Simulation summary

CaRbCl3(100) (Pnma)
functional: r2SCAN+rVV10
surface energy σ: 0.39 J/m2

Pt2SnSb (Pmmn), (101) surface
functional: r²SCAN
surface energy σ: 0.82 J/m2

AlGa2Ni2(0001) (P-3m1), ISPIN = 1
functional: GGA-PBEsol
surface energy σ: 1.64 J/m2

CaFe2O4-type Sc2SrO4(410)
functional: r²SCAN
surface energy σ: 1.39 J/m2